formula  symmetry  method  interband ε2 (0.5 eV)  interband ε2 (0.75 eV)  interband ε2 (1 eV)  interband ε2 (1.25 eV)  interband ε2 (1.5 eV)  interband ε2 (2 eV)
Sc2ZrAlO  P4/mmm  DFT (r2SCAN)  26  22  20  18  15  28